[PBE+D3] Au2Ca3HgSr3Zn [Amm2, orthorhombic] (remark: doubtful: it includes the strain energy of another functional's geometry): alloy formation enthalpy from the Amm2 parent compounds Sr3Ca3Au2Hg2 and Sr3Ca3Au2Zn2 = 1.117 meV per atom